{"compound": "C₃Mo₂N₄Ti₅", "space_group": "Imm2, #44", "system": "(100) biaxial strain, ε = +3%", "method": "DFT-PBEsol", "remark": "doubtful: the average over energy may be far from the value at the Fermi level itself, and can even change the other way", "near-Fermi-level density of states (DOS, window half-width ≈ 0.4 eV) [states/eV per atom]": 0.443}
{"compound": "C₂TaZr", "space_group": "Fd3̄m, #227", "method": "MS2", "near-Fermi-level density of states (DOS, window half-width ≈ 0.4 eV) [states/eV per atom]": 0.264}
{"compound": "ZrTa3Nb4N8", "space_group": "P3m1", "system": "+1% biaxial strain in the (0001) plane", "method": "DFT-PBE", "near-Fermi-level density of states (DOS, window half-width ≈ 0.4 eV) [states/eV per atom]": 0.250, "E_strained − E_unstrained [meV per atom]": 4.480, "mean biaxial stress (tension positive) [GPa]": 6.756}
{"compound": "Co₂Ir", "space_group": "I4/mmm, #139", "method": "DFT-PBEsol", "near-Fermi-level density of states (DOS, window half-width ≈ 0.4 eV) [states/eV per atom]": 1.344, "largest single-site spin moment (m_max) [μB]": 1.479}